Computed values

| Compound | Symmetry | Functional | Result |
|---|---|---|---|
| TaMo3S4Se2Te2 | P3m1 | rVV10 | ρ 6.549 g/cm³; mean NN distance 2.571 Å; lattice parameter a 3.370 Å; unit-cell parameter c 26.04 Å; average Ta-site bond length (6 nearest neighbors) 2.502 Å |
| Hg4SnPb3S4 | P3m1 | PBEsol | ρ 8.834 g/cm³; mean NN distance 2.780 Å; lattice parameter a 8.296 Å; unit-cell parameter c 5.270 Å; average distance between Sn and its 6 nearest neighbours 2.870 Å; average distance between Pb and its 6 nearest neighbours 3.006 Å |
| Sc4Pb3Ge | Cm | r2SCAN | ρ 7.662 g/cm³; mean NN distance 2.908 Å; lattice parameter a 8.439 Å; unit-cell edge length b 8.273 Å; unit-cell parameter c 5.828 Å; ∠(a, c) of the conventional cell 111.4 degrees |
| La2Pd4Pt3AuAg2 | Pm | r2SCAN | ρ 12.59 g/cm³; mean NN distance 2.836 Å; lattice parameter a 5.408 Å; unit-cell edge length b 5.409 Å; unit-cell parameter c 7.671 Å; ∠(a, c) of the conventional cell 90.14 degrees |
| WCoP | P-62m | r2SCAN | ρ 12.63 g/cm³; mean NN distance 2.246 Å; lattice parameter a 5.749 Å; unit-cell parameter c 3.773 Å; average W-site bond length (15 nearest neighbors) 2.747 Å |
| Sc3SeTe2 | Immm | r2SCAN | ρ 5.435 g/cm³; mean NN distance 2.761 Å; lattice parameter a 4.066 Å; unit-cell edge length b 5.695 Å; unit-cell parameter c 12.38 Å; average Te-site bond length (6 nearest neighbors) 2.980 Å |
| Be2CdZnSe4 | Amm2 | r2SCAN | ρ 5.005 g/cm³; mean NN distance 2.333 Å; lattice parameter a 3.864 Å; unit-cell edge length b 7.760 Å; unit-cell parameter c 11.32 Å; average Be-site bond length (4 nearest neighbors) 2.284 Å |
| Pd2AgAl | P4/mmm | r2SCAN | ρ 9.568 g/cm³; mean NN distance 2.647 Å; lattice parameter a 2.925 Å; unit-cell parameter c 7.052 Å; average Ag-site bond length (12 nearest neighbors) 2.893 Å |